compound	space group	case	theory	result
VZrC	Cmmm	lattice fixed to that of TiVC	DFT-PBEsol	density of states within about 0.2 eV of the Fermi level 0.535 states/eV per atom; Drude plasma energy (mean over directions) 4.179 eV; resistivity times mean free path, ρλ (mean over directions) 11.50 10⁻¹⁶ Ω m²
anti-CdI2-type dititanium oxide	P-3m1	shear strain of +3% between the [11-20] and [1-100] directions	HSE12s	density of states within about 0.2 eV of the Fermi level 0.258 states/eV per atom; mean Fermi velocity 5.183 10⁵ m/s; energy relative to the unstrained cell 4.559 meV/atom; shear stress 4.282 GPa
Ti2Hf2CN2	Imm2	-	r2SCAN+SOC	density of states within about 0.2 eV of the Fermi level 0.523 states/eV per atom
Ge7C3	Imm2	-	DFT-HSE06	density of states within about 0.2 eV of the Fermi level 0.040 states/eV per atom
Ga2ZnCu3	P4/mmm	lattice fixed to that of Ir3ZnGa2	v2-sregTM	density of states within about 0.2 eV of the Fermi level 0.248 states/eV per atom
Gd3C	Immm	-	DFT-PBEsol	density of states within about 0.2 eV of the Fermi level 1.079 states/eV per atom; mean Fermi velocity 2.506 10⁵ m/s; spin polarisation near the Fermi level -19.95 %; shear modulus (Hill average) 28.87 GPa; Young's modulus (Hill average) 72.58 GPa; largest spin moment on one atom 7.083 μB
Cd2Ge	Fm-3m	-	DFT-HSE06	density of states within about 0.2 eV of the Fermi level 0.188 states/eV per atom; mean Fermi velocity 9.985 10⁵ m/s; shear modulus (Hill average) 17.53 GPa; Young's modulus (Hill average) 47.28 GPa; elastic constant C11 71.97 GPa; elastic constant C12 42.01 GPa
AgCuRu2	Pmmm	lattice fixed to that of Ru2IrAg	DFT-PBEsol	density of states within about 0.2 eV of the Fermi level 1.457 states/eV per atom; mean Fermi velocity 2.678 10⁵ m/s
SnAu5	C2	-	MS-B86bl	density of states within about 0.2 eV of the Fermi level 0.272 states/eV per atom
Ti3WPd2	Cmmm	at 1.5 GPa	WC	density of states within about 0.2 eV of the Fermi level 0.955 states/eV per atom
InY2S	R-3m	lattice fixed to that of Sc2InS	optB88-vdW	density of states within about 0.2 eV of the Fermi level 0.480 states/eV per atom
Zn2Cs	Imma	-	r2SCAN+SOC	density of states within about 0.2 eV of the Fermi level 0.485 states/eV per atom
PtWZrS6	P3m1	-	mTASK	density of states within about 0.2 eV of the Fermi level 0.167 states/eV per atom
GaZnBa	P63/mmc	lattice fixed to that of SrZnGa	DFT-PBEsol	density of states within about 0.2 eV of the Fermi level 0.972 states/eV per atom; Drude plasma energy (mean over directions) 3.643 eV; Drude plasma energy (in the basal plane) 3.419 eV; Drude plasma energy (along c) 4.053 eV; resistivity times mean free path, ρλ (mean over directions) 15.06 10⁻¹⁶ Ω m²; resistivity times mean free path, ρλ (in the basal plane) 18.70 10⁻¹⁶ Ω m²
Pd2LaSrSb2	P-3m1	-	WC	density of states within about 0.2 eV of the Fermi level 0.364 states/eV per atom
orthorhombic Cu2GeSe3	Imm2	-0.5% biaxial strain in the (001) plane	r2SCAN+D3(BJ)	density of states within about 0.2 eV of the Fermi level 0.122 states/eV per atom
AlPdTi	P63/mmc	-	DFT-HSE06	density of states within about 0.2 eV of the Fermi level 0.497 states/eV per atom
Lu3N2	R-3m	-	DFT-r2SCAN	density of states within about 0.2 eV of the Fermi level 0.546 states/eV per atom; Drude plasma energy (mean over directions) 3.095 eV; Drude plasma energy (in the basal plane) 3.574 eV; Drude plasma energy (along c) 1.784 eV; resistivity times mean free path, ρλ (mean over directions) 17.98 10⁻¹⁶ Ω m²; resistivity times mean free path, ρλ (in the basal plane) 13.26 10⁻¹⁶ Ω m²
BiMgCa	I4/mmm	-	DFT-r2SCAN	density of states within about 0.2 eV of the Fermi level 0.196 states/eV per atom
MgAuIn	F-43m	-	DFT (LDA)	density of states within about 0.2 eV of the Fermi level 0.381 states/eV per atom; mean Fermi velocity 10.96 10⁵ m/s; shear modulus (Hill average) 23.17 GPa; Young's modulus (Hill average) 63.50 GPa; elastic constant C11 110.2 GPa; elastic constant C12 67.01 GPa
Ru2PtPd	P4/mmm	-	DFT-HSE06	density of states within about 0.2 eV of the Fermi level 1.096 states/eV per atom; mean Fermi velocity 4.700 10⁵ m/s; shear modulus (Hill average) 134.9 GPa; Young's modulus (Hill average) 350.6 GPa; elastic constant C11 460.2 GPa; elastic constant C12 188.5 GPa
WZn2CdAs4	I-42m	-	DFT-PBEsol	density of states within about 0.2 eV of the Fermi level 0.203 states/eV per atom; shear modulus (Hill average) 15.49 GPa; Young's modulus (Hill average) 43.08 GPa; elastic constant C11 85.21 GPa; elastic constant C12 54.64 GPa; elastic constant C13 56.88 GPa
RuTa2Ti	I4/mmm	-	DFT-PBEsol	density of states within about 0.2 eV of the Fermi level 0.676 states/eV per atom; shear modulus (Hill average) 89.96 GPa; Young's modulus (Hill average) 236.8 GPa; elastic constant C11 345.4 GPa; elastic constant C12 165.4 GPa; elastic constant C13 156.7 GPa
AlNiTa	Imma	lattice fixed to that of TaAgAl	HSEsol	density of states within about 0.2 eV of the Fermi level 0.689 states/eV per atom